When InP (110) surface, bare before adsorption, with 12.2 × 10¹⁴ F atoms/cm² adsorbed (1.47 nm² cell) is calculated with r2SCAN+rVV10 (remark: a rebuilt layer, which a real surface needn't reach; this method missed its lab check on level shifts), the E_HOMO of the slab's top half (vs. vacuum level) is -6.52 eV and the lowest unoccupied state in the upper half of the slab, referenced to the vacuum level is -4.90 eV.
We ran RPBE-D3//r2SCAN+rVV10 on Si(OEt)4 adsorbed on fluorinated monoclinic HfO2(001), with 7.6 bridging F per nm² (coverage 0.95 per nm², reacted: split into SiC6H15O3 (on Hf and O) and C2H5O (on Hf), 1 Si-O bond opened) (remark: not checked against measurements; one of several forms of this termination; the surface is metastable, as it has a lower form; other products may be lower) and found that its reactive adsorption energy relative to the gas-phase molecule (negative = exothermic) is -1.95 eV.
When the dissociation of adsorbed CH3CCHC(CH3)O into adsorbed CH3CCHCCH3 and O on the Al/Ni-terminated NiAl(110) surface is calculated with harmonic transition-state theory on optB88-vdW//rev-vdW-DF2 (remark: the same calculation in rev-vdW-DF2 missed its lab check on barriers), the log10(k1/s⁻¹), forward step, T = 200 °C is 9.6, the log10(k1/s⁻¹), forward step, T = 300 °C is 10.2, the log10(k1/s⁻¹), forward step, T = 400 °C is 10.7 and the lg(k_rev/s⁻¹) at 300 °C, site-normalised, unit coverages is 5.6.
We ran rev-vdW-DF2//r2SCAN+rVV10 on pentakis(dimethylamido)tantalum adsorbed on a full inhibitor layer of butanethiol (bound by BuSH → C4H9S* + ½ H2; 5.7 per nm²), less one molecule per cell, on clean Ru(0001) surface (1.57 nm² cell) (remark: not checked against measurements) and found that its molecular E_ads, negative for exothermic adsorption is -0.61 eV.
We ran r2SCAN+rVV10 on a single CuInP2S6-type layer of CuInP2S6 (at -2% biaxial strain, relaxed from a polar start, dipole pointing up) (remark: not checked against measurements) and found that its lattice parameter is 5.965 angstrom, its geometric thickness (between the outermost planes of atomic centers) is 3.39 angstrom, its out-of-plane polarization P_2D (positive upward) is 4.240 pC/m, its step in the planar-averaged electrostatic potential, upper vacuum minus lower is 0.479 V and its mean in-plane 2D stress (positive if tensile) is -2.27 N/m.
When low-density a-InGaZnO4 containing one V_O, ρ = 5.24 g cm⁻³ (168-atom sample no. 6) is calculated with DD-PBE0 + transition-state theory with r2SCAN prefactors (remark: a learned potential made the glass; not checked against measurements; corrected for the glass's own relaxation), the log10 of the effective defect diffusivity in cm²/s at 100 °C, Fermi level at the conduction band minimum, including trapping at charge 0 is -42.5, the log10 of the effective defect diffusivity in cm²/s at 200 °C, Fermi level at the conduction band minimum, including trapping at charge 0 is -33.3, the log10 of the effective defect diffusivity in cm²/s at 300 °C, Fermi level at the conduction band minimum, including trapping at charge 0 is -27.3 and the log10 of the effective defect diffusivity in cm²/s at 400 °C, Fermi level at the conduction band minimum, including trapping at charge 0 is -23.1.
When the reaction NH* + O* → OH* + N* on Si-terminated IrSi(011) (axes b < a < c) is calculated with r2SCAN+rVV10//rev-vdW-DF2 (remark: the same calculation in rev-vdW-DF2 missed its lab check), the activation energy relative to the separately adsorbed reactants is 0.21 eV.
When the oxygen vacancy after F addition in the near-interface region of Al2O3 (amorphous) on In2O3(001) (bixbyite) (1.2 Å into the amorphous Al2O3 from interface 1) is calculated with r2SCAN (remark: one site in one model; a lower structure may be missing; not checked against measurements), the passivation energy E_pass relative to F2 molecules at EF = E_VBM + Eg/2 of bixbyite In2O3 (< 0 if exothermic) is -4.08 eV and the passivation reaction energy (negative if exothermic) from HF, releasing 1/2 H2 (Fermi level at mid-gap of bixbyite In2O3) is -1.27 eV.